Computed values

* MgHfAs2, (11-20) film, about 8 Å thick (on the ordered crystal's own axes): DFT (PBEsol) electron work function 4.3 eV
* SrRu₂Ge₂ in Fddd, orthorhombic: PET-MAD-S 1.6 (machine-learned potential) volume per atom 20 Å^3/atom